{"formula": "epsilon-Fe₅Al₈", "case": "Pt replacing Fe (Pt_{Fe}) (12-fold site), sublattice concentration 1/10", "xc": "r2SCAN", "DOS near E_F (about ±0.4 eV) [states/eV per atom]": 0.389, "near-E_F spin polarization [%]": -35.50, "net spin magnetization integrated over the cell [Bohr magnetons]": 14.98, "largest on-site spin moment [Bohr magnetons]": 2.307}
{"formula": "Ta₄Mo₃Ir", "sg": "Pmmm", "xc": "WC", "DOS near E_F (about ±0.4 eV) [states/eV per atom]": 0.556}
{"formula": "CaLaAuGe", "sg": "F-43m", "case": "neutral B interstitial, 32-atom cell", "xc": "HSE06", "DOS near E_F (about ±0.4 eV) [states/eV per atom]": 0.295}
{"formula": "Mn₇VB₈", "sg": "P1̄", "case": "middle dopant pair", "xc": "HSE06", "DOS near E_F (about ±0.4 eV) [states/eV per atom]": 0.268, "near-E_F spin polarization [%]": -10.15, "net spin magnetization integrated over the cell [Bohr magnetons]": 36.73, "largest on-site spin moment [Bohr magnetons]": 3.019}
{"formula": "PdCuSn4", "sg": "Fmmm", "case": "neutral B interstitial, 24-atom cell", "xc": "BLYP", "DOS near E_F (about ±0.4 eV) [states/eV per atom]": 0.418}
{"formula": "TiSi₂", "sg": "P3₂12", "case": "Zn replacing Si (Zn_{Si}), sublattice concentration 1/18", "xc": "r2SCAN", "DOS near E_F (about ±0.4 eV) [states/eV per atom]": 0.461}
{"formula": "YSc3Ge8", "sg": "C222", "xc": "HISS", "DOS near E_F (about ±0.4 eV) [states/eV per atom]": 0.315}
{"formula": "NbVMo₆", "sg": "P4/mmm", "case": "Ta replacing Nb (Ta_{Nb}), sublattice concentration 1/4", "xc": "r2SCAN+SOC", "DOS near E_F (about ±0.4 eV) [states/eV per atom]": 0.511}
{"formula": "YPtAg₂", "sg": "I4/mmm", "xc": "HSE06", "DOS near E_F (about ±0.4 eV) [states/eV per atom]": 0.250}
{"formula": "NbW2MoB4", "sg": "Amm2", "case": "Al substituting for B (site 1 of 3), 1 in 12", "xc": "r2SCAN", "DOS near E_F (about ±0.4 eV) [states/eV per atom]": 0.375}
{"formula": "Ti₂WMoTe₈", "sg": "P6̄m2", "case": "neutral Ti-site vacancy (V_{Ti}), supercell of 48 atoms", "xc": "r2SCAN+rVV10", "DOS near E_F (about ±0.4 eV) [states/eV per atom]": 0.278}
{"formula": "CoNi₂Cu₃Al₆", "sg": "Cmmm", "case": "Au replacing Ni (Au_{Ni}), sublattice concentration 1/4", "xc": "PBEsol", "DOS near E_F (about ±0.4 eV) [states/eV per atom]": 0.298, "near-E_F spin polarization [%]": -5.02}
{"formula": "V3Mn2Al2", "sg": "R-3m", "case": "neutral Mn-on-Al antisite, 28-atom cell", "xc": "MGGAC", "remark": "doubtful", "DOS near E_F (about ±0.4 eV) [states/eV per atom]": 0.562, "largest on-site spin moment [Bohr magnetons]": 3.448}
{"formula": "A15 V₃Pd", "case": "Nb replacing vanadium (Nb_{V}), sublattice concentration 1/24", "xc": "HSE06", "DOS near E_F (about ±0.4 eV) [states/eV per atom]": 0.873}
{"formula": "W₄Rh₅Zn", "sg": "P4/mmm", "xc": "SCAN", "DOS near E_F (about ±0.4 eV) [states/eV per atom]": 0.460}
{"formula": "G-phase MnAl₁₂", "case": "Ta replacing Mn (Ta_{Mn}), sublattice concentration 1/4", "xc": "r2SCAN", "DOS near E_F (about ±0.4 eV) [states/eV per atom]": 0.312}